Simulation summary

crystal  method  remark  E_segr vs the same defect in bulk CuAl2 (<0 = bound) [eV]
diffusion of the pair of substitutional W and a vacancy on Al sites along the (211) twin boundary in θ-CuAl2  RPBE  not checked against measurements  -0.99